Simulation summary

Formula; Symmetry; System; Functional; Remark; Result
beta-gallium sesquioxide; -; Be–Ca complex (Be_Ga–Ca_Ga), charge -1, spin 1/2, on the Ga site with 4 O at a mean 1.84 Å and the Ga site with 6 O at a mean 2.00 Å, about C1 symmetry, nucleus: O with 1 Be at 1.73 Å, 1 Ga at 2.06 Å and 1 Ca at 2.33 Å, with the most spin; PBEsol on HSE06 geometries; -; "isotropic ¹⁷O hyperfine constant A_iso -26.2 MHz; axial component of the ¹⁷O hyperfine tensor, (A∥ − A_iso)/2 -95.9 MHz; eQV_zz/h at the ¹⁷O nucleus -10.1 MHz; local spin population from Voronoi analysis 0.655 electrons"
HfZrO4; Pc; Sc on Hf's site, polar orthorhombic phase, Hf and Zr in alternate (001) planes, charge 0, spin 1/2, about C1 symmetry, nucleus: O with 1 Hf at 2.02 Å, 1 Zr at 2.12 Å and 1 Sc at 2.16 Å, 2.69 Å from the atom with the most spin; DD-PBE0 on HSE06 geometries; a lower, rearranged state exists; "isotropic ¹⁷O hyperfine constant A_iso -6.15 MHz; axial component of the ¹⁷O hyperfine tensor, (A∥ − A_iso)/2 -8.21 MHz; local spin population from Voronoi analysis 0.047 electrons"
monoclinic zirconium(IV) oxide; P2_1/c; Sc–Ta complex (Sc_Zr–Ta_Zr), charge -1, spin 1/2, about C1 symmetry, nucleus: O with 1 Zr at 2.02 Å, 1 Ta at 2.03 Å and 1 Sc at 2.17 Å, 2.03 Å from the atom with the most spin; PBEsol on HSE06 geometries; -; "isotropic ¹⁷O hyperfine constant A_iso 4.54 MHz; axial component of the ¹⁷O hyperfine tensor, (A∥ − A_iso)/2 -1.90 MHz; eQV_zz/h at the ¹⁷O nucleus -1.23 MHz; local spin population from Voronoi analysis 0.029 electrons"
monoclinic HfO2; P21/c; Sn on Hf's site next to Sn on Hf's site, charge -1, spin 1/2, about C1 symmetry, nucleus: O with 3 Hf at 2.14 to 2.19 Å and 1 Sn at 2.30 Å, 2.3 Å from the atom with the most spin; DD-PBE0 on HSE06 geometries; this charge is never the stable one; "isotropic ¹⁷O hyperfine constant A_iso -108 MHz; axial component of the ¹⁷O hyperfine tensor, (A∥ − A_iso)/2 -13.3 MHz; eQV_zz/h at the ¹⁷O nucleus -0.95 MHz; local spin population from Voronoi analysis 0.100 electrons"
wurtzite zinc monoxide; -; S–vacancy complex (S_O–V_Zn), charge +1, spin 1/2, about C1 symmetry, nucleus: O with 4 Zn at 1.93 to 2.01 Å, 3.7 Å from the atom with the most spin; DD-PBE0 on HSE06 geometries; -; "isotropic ¹⁷O hyperfine constant A_iso -6.98 MHz; axial component of the ¹⁷O hyperfine tensor, (A∥ − A_iso)/2 -3.61 MHz; eQV_zz/h at the ¹⁷O nucleus -0.92 MHz; local spin population from Voronoi analysis 0.021 electrons"
sapphire (aluminum(III) oxide); -; Bi on the Al site, charge -1, spin 1/2, about C3 symmetry, nucleus: O with 4 Al at 1.88 to 2.00 Å, 2.95 Å from the atom with the most spin, mean of 3 alike; PBEsol on HSE06 geometries; -; "isotropic ¹⁷O hyperfine constant A_iso -60.5 MHz; axial component of the ¹⁷O hyperfine tensor, (A∥ − A_iso)/2 -5.11 MHz; eQV_zz/h at the ¹⁷O nucleus 2.14 MHz; local spin population from Voronoi analysis 0.060 electrons"
sinoite (disilicon dinitride oxide); -; vanadium on the Si site, charge 0, spin 1/2, about C1 symmetry, nucleus: O with 1 Si at 1.62 Å and 1 V at 1.75 Å, 1.75 Å from the atom with the most spin; hybrid DFT (HSE06); -; "isotropic ¹⁷O hyperfine constant A_iso 5.67 MHz; axial component of the ¹⁷O hyperfine tensor, (A∥ − A_iso)/2 -3.43 MHz; eQV_zz/h at the ¹⁷O nucleus -3.06 MHz; asymmetry parameter of the electric-field-gradient (EFG) tensor 0.30; local spin population from Voronoi analysis 0.007 electrons; l = 0 projected spin population in the atom's PAW sphere -0.001 electrons"
zircon (ZrSiO4); -; F–vacancy complex (F_O–V_O), charge 0, spin 1/2, about Cs symmetry, nucleus: O with 1 Si at 1.63 Å and 2 Zr at 2.14 to 2.29 Å, 5.11 Å from the atom with the most spin; PBEsol on HSE06 geometries; this charge is never the stable one; "isotropic ¹⁷O hyperfine constant A_iso -10.4 MHz; axial component of the ¹⁷O hyperfine tensor, (A∥ − A_iso)/2 -1.15 MHz; eQV_zz/h at the ¹⁷O nucleus -2.58 MHz; local spin population from Voronoi analysis 0.009 electrons"
rutile germanium(IV) oxide; -; Al–Al complex (Al_Ge–Al_Ge), charge -1, spin 1/2, about Cs symmetry, nucleus: O with 2 Ge at 1.85 to 1.87 Å and 1 Al at 1.91 Å, 2.67 Å from the atom with the most spin, mean of 2 alike; PBEsol on HSE06 geometries; -; "isotropic ¹⁷O hyperfine constant A_iso -2.80 MHz; axial component of the ¹⁷O hyperfine tensor, (A∥ − A_iso)/2 -6.08 MHz; eQV_zz/h at the ¹⁷O nucleus 6.29 MHz; local spin population from Voronoi analysis 0.037 electrons"
rutile (titanium(IV) oxide); -; Ni on the Ti site, charge -1, spin 1/2, about C2h symmetry, nucleus: O with 2 Ti at 1.87 to 2.02 Å and 1 Ni at 1.91 Å, 1.91 Å from the atom with the most spin, mean of 4 alike; DD-PBE0 on HSE06 geometries; -; "isotropic ¹⁷O hyperfine constant A_iso -10.0 MHz; axial component of the ¹⁷O hyperfine tensor, (A∥ − A_iso)/2 1.93 MHz; eQV_zz/h at the ¹⁷O nucleus -5.41 MHz; local spin population from Voronoi analysis -0.019 electrons"
tetragonal hafnium(IV) silicate; I4_1/amd; Co on the Hf site, charge -3, spin 1, about C2v symmetry, nucleus: O with 1 Si at 1.60 Å, 1 Hf at 2.00 Å and 1 Co at 2.25 Å, 2.25 Å from the atom with the most spin, mean of 2 alike; hybrid DFT (HSE06); -; "isotropic ¹⁷O hyperfine constant A_iso -10.0 MHz; axial component of the ¹⁷O hyperfine tensor, (A∥ − A_iso)/2 -2.10 MHz; eQV_zz/h at the ¹⁷O nucleus -3.61 MHz; asymmetry parameter of the electric-field-gradient (EFG) tensor 0.11; local spin population from Voronoi analysis 0.011 electrons; l = 0 projected spin population in the atom's PAW sphere 0.002 electrons"
tetragonal SrTiO3; I4/mcm; Os on Ti's site, charge -1, spin 1/2, about C4h symmetry, nucleus: O with 2 Ti at 1.92 to 1.99 Å and 2 Sr at 2.66 to 2.71 Å, 4.4 Å from the atom with the most spin, mean of 8 alike; DD-PBE0 on HSE06 geometries; some of the distortion may be the host's own; "isotropic ¹⁷O hyperfine constant A_iso -0.29 MHz; axial component of the ¹⁷O hyperfine tensor, (A∥ − A_iso)/2 -0.20 MHz; eQV_zz/h at the ¹⁷O nucleus -0.99 MHz; local spin population from Voronoi analysis 0.000 electrons"
cassiterite (tin(IV) oxide); -; Re on the Sn site, charge +2, spin 1/2, about D2h symmetry, nucleus: O with 3 Sn at 2.04 to 2.07 Å, 5.67 Å from the atom with the most spin, mean of 4 alike; hybrid DFT (HSE06); -; "isotropic ¹⁷O hyperfine constant A_iso -0.67 MHz; axial component of the ¹⁷O hyperfine tensor, (A∥ − A_iso)/2 -0.19 MHz; eQV_zz/h at the ¹⁷O nucleus 6.65 MHz; asymmetry parameter of the electric-field-gradient (EFG) tensor 0.13; local spin population from Voronoi analysis 0.001 electrons; atomic p spin population ρ_p (PAW sphere) 0.001 electrons"
hexagonal La2O3; P-3m1; Hf on La's site next to Hf on La's site, charge +1, spin 1/2, about C1 symmetry, nucleus: O with 1 Hf at 2.05 Å and 3 La at 2.39 to 2.46 Å, 2.05 Å from the atom with the most spin, mean of 2 alike; hybrid DFT (HSE06); this charge is never the stable one; "isotropic ¹⁷O hyperfine constant A_iso -4.19 MHz; axial component of the ¹⁷O hyperfine tensor, (A∥ − A_iso)/2 -4.44 MHz; local spin population from Voronoi analysis 0.068 electrons; l = 0 projected spin population in the atom's PAW sphere 0.001 electrons; atomic p spin population ρ_p (PAW sphere) 0.018 electrons"
cubic Y2O3; Ia-3; Al on Y's site next to Zr on Y's site, charge 0, spin 1/2, on the Y site with 6 O at a mean 2.28 Å and the Y site with 6 O at a mean 2.28 Å, about C1 symmetry, nucleus: O with 4 Y at 2.23 to 2.29 Å, 2.27 Å from the atom with the most spin; DD-PBE0 on HSE06 geometries; -; "isotropic ¹⁷O hyperfine constant A_iso -15.2 MHz; axial component of the ¹⁷O hyperfine tensor, (A∥ − A_iso)/2 -3.61 MHz; eQV_zz/h at the ¹⁷O nucleus -0.80 MHz; local spin population from Voronoi analysis 0.066 electrons"
bixbyite diindium trioxide; -; N–Sn complex (N_O–Sn_In), charge +1, spin 1/2, on the In site with 6 O at a mean 2.18 Å, about C1 symmetry, nucleus: O with 1 Sn at 2.11 Å and 3 In at 2.21 to 2.29 Å, 2.82 Å from the atom with the most spin; PBEsol on HSE06 geometries; -; "isotropic ¹⁷O hyperfine constant A_iso -5.12 MHz; axial component of the ¹⁷O hyperfine tensor, (A∥ − A_iso)/2 -8.76 MHz; eQV_zz/h at the ¹⁷O nucleus 2.58 MHz; local spin population from Voronoi analysis 0.051 electrons"